Simulation summary

Within r2SCAN, the (11-20) surface of ScInS2 (space group R-3m) (7.4 Å film) is found to have an electron affinity of 3.5 eV.
A two-dimensional structure of ordered HfS0.5Se1.5 was studied in PBEsol, where its electron affinity equals 5.1 eV.
Within HSE06, a (0 0 1) slab of ordered Na0.8Li0.2I (space group Immm, no. 71) (t_film = 11.2 Å) is found to have an electron affinity of 2.1 eV.
Within HSE06, the (11-20) surface of KGdS2 (space group R-3m) (6.1 Å film) is found to have an electron affinity of 2.2 eV.